Computed values

## Mg2CdZn3O6 (Cm)
GGA-PBEsol results
shear modulus (Hill average): 36.39 GPa
Young's modulus (Hill average): 99.66 GPa
highest zone-centre vibration of the computed cell: 571.6 cm⁻¹
energy of mixing from MgZnO2 and CdZnO2 in the R3m structure: -5.967 meV/atom
Poisson's ratio (Hill average): 0.369
longitudinal speed of sound in a polycrystal: 5.902 km/s